First-principles data

Ag2LaYSe4 in P2/m, on the lattice of Na2LaYSe4 / r2SCAN meta-GGA / lowest q = 0 optical phonon frequency ν_opt (minus sign if imaginary) -32.02 1/cm / one-third of the trace of the high-frequency dielectric tensor 7.305 / static refractive index n(0) averaged over directions 2.703
monoclinic PbCd2ZnSe4 in Pm, #6 / GGA-PBEsol / lowest q = 0 optical phonon frequency ν_opt (minus sign if imaginary) 18.53 1/cm
tetragonal In2AlP2As in I-4m2, #119, 1 GPa / r2SCAN meta-GGA / cell volume per atom 24.3 Å³/atom
half-Heusler TiPtGe, +0.75% axial strain in the [110] direction / r2SCAN meta-GGA (remark: without LO-TO splitting) / highest phonon wavenumber at q = 0 (without LO–TO splitting) 248 1/cm
monoclinic Na3LiB2F10 in C2/m, #12 / DSH / calculated electronic band gap 14.13 eV
orthorhombic KAlSeTe in I212121, #24, +2.4% axial strain in the [010] direction / PBEsol+D3(BJ) (remark: doubtful: it relaxed to a cell whose proportions differ from the given one's by over 8%) / elastic strain energy 2.271 meV atom⁻¹ / uniaxial stress (tension positive) 1.063 GPa
orthorhombic AlCoCuNi in Pmmm, #47 / HSE06 hybrid DFT / D(E) averaged from about 0.2 eV below to about 0.2 eV above EF 0.318 states/eV per atom / spin polarization near EF -4.66 % / largest atomic spin magnetic moment 1.875 μ_B
orthorhombic Al6P5As in C222, #21, +2.4% axial strain in the [010] direction / WC / calculated electronic band gap 1.27 eV